DFT results

Crystal & Space group & Case & Method & Result \\
\hline
TaNb2VC2 & P3m1 & (11-20) surface, 7.7 Å film & hybrid DFT (HSE06) & computed energy gap 0.00 eV \\
TiTaW & P3m1 & (11-20) surface, 11.3 Å film & DFT (PBEsol) & density of states N(E) averaged over approximately E$_F$ ± 0.2 eV 1.178 states/eV per atom \\